DFT results

| Compound | Space group | System | measured | Theory | Result |
|---|---|---|---|---|---|
| tetragonal ordered Zr₀.₅Ti₀.₅PdCuAl | P-4m2, tetragonal | +2.25% strain along [001], no Poisson relaxation | - | PBEsol | calculated band-gap energy 0.00 eV |
| tetragonal silver indium selenide | P4₂/m, tetragonal | ε_[100] = -0.5%, uniaxial | unstrained AgInSe2 (chalcopyrite, I-42d): density = 5.81 g/cm³ (X-ray) | HSE06 | unit cell dimension c 6.889 angstrom; D_calc 4.142 g/cc; mean nearest-neighbour (NN) spacing 2.523 angstrom; shortest Ag–neighbor distance in the first coordination shell 2.490 angstrom; maximum distance from Ag to its first-shell neighbors 2.492 angstrom; mean transverse strain ε_trans -0.055 % |
| cubic Co2 Ga1 Ge1 | Fm-3m, cubic | +2.25% strain along [111], no Poisson relaxation | - | LDA | net magnetization 0.23 μ_B/atom |
| InB4N3P2 | R3m | - | - | PET-MAD-S 1.6 (machine-learned potential) | elastic stiffness coefficient c44 87.38 GPa; Poisson's ratio (Voigt–Reuss–Hill average) 0.382 |